Calculations on CdCa₄SrTe₆ (C2/m, monoclinic) with HSE (remark: without LO-TO splitting) yield a highest phonon wavenumber at q = 0 (without LO–TO splitting) of 204 cm⁻¹.
With GGA-PBEsol, we obtain for Ti₂HfC₂N (P3m1, trigonal) a B0 of 265 GPa.
Calculations on AgSiP (R3m, rhombohedral) with PBEsol on HSE06 bands+SOC yield an orientation-averaged mobility of holes at 300 K of 90.14 cm² V⁻¹ s⁻¹, a 300 K ab-plane hole mobility μh of 19.62 cm² V⁻¹ s⁻¹ and a μh (∥ c, 300 K) of 231.2 cm² V⁻¹ s⁻¹.
Calculations on Zn₂Cd₂SeS₃ (C2, monoclinic) with PET-OMAD-S (machine-learned potential) yield a B0 of 65 GPa.
With MS-B86bl, we obtain for PbRhTiLi (F4̄3m, cubic) (+1% strain applied along the [001] axis) an elastic strain energy of 0.437 meV per atom and a stress along the uniaxial loading direction (positive for tension) of 0.802 GPa.
With r²SCAN, we obtain for InAlRbCsO₄ (P2/m, monoclinic) (remark: without LO-TO splitting) a highest phonon wavenumber at q = 0 (without LO–TO splitting) of 540 cm⁻¹.
Calculations on Ta2Ru3Al (P4/mmm) with GGA-PBEsol yield a DOS near EF (about ±0.2 eV) of 0.783 states/eV per atom, a G_Hill of 89.49 GPa, a Young's modulus E in the Hill approximation of 240.3 GPa, a C11 of 325.8 GPa, a C12 of 227.8 GPa and a C13 of 200.1 GPa.
With GGA-PBEsol, we obtain for Co₂LaSi (R3̄m, rhombohedral) (remark: without LO-TO splitting) a highest phonon wavenumber at q = 0 (without LO–TO splitting) of 387 cm⁻¹.
With LDA, we obtain for FeTi₃Co₄ (Im3̄m, cubic) a net magnetization of 0.45 Bohr magnetons per atom.
Calculations on Cs₂H₄AsP (Imm2, orthorhombic) with r2SCAN-L yield a mh* (harmonic average over directions) of 0.675 m_0.
With optPBE-vdW, we obtain for RhBaAsO₆ (P312, trigonal) (remark: without LO-TO splitting) a highest phonon wavenumber at q = 0 (without LO–TO splitting) of 654 cm⁻¹.
With PBE0-1/3+SOC, we obtain for Zn₂LiNaK₂O₄ (Cm, monoclinic) (using the Rb₂NaLiZn₂O₄ cell parameters) a theoretical minimum direct energy gap of 4.545 eV.
With MACE-MPA-0 (machine-learned potential), we obtain for Ga₂Mn₂La (I4/mmm, tetragonal) (remark: not the ground state) a B0 of 67 GPa.
With SevenNet-0 (machine-learned potential), we obtain for Mg3Cd (Fm-3m) a lowest zone-center optical phonon frequency (negative if imaginary) of 78.33 cm⁻¹.
With HSEsol, we obtain for Ga₂Fe (Fm3̄m, cubic) (remark: not the ground state; doubtful) a B0 of 139 GPa.
Calculations on Ga6PAs4Sb (Pmm2) with r²SCAN yield a volume per atom of 23.3 Å³ per atom.